crystal & system & functional & remark & Bader charge on the adsorbate (net, positive for electron loss) [e] & Δφ upon adsorption [eV] \\
\hline
SF$_6$ on bare NiSi(010), Miller indices referred to the Pnma cell with b as the short axis & coverage 0.89 per nm², intact & r²SCAN+rVV10 & the thin slab distorts; the surface is metastable, as it has a lower form; at best metastable, as a reacted form is lower in r2SCAN+rVV10 & -0.06 & -0.13 \\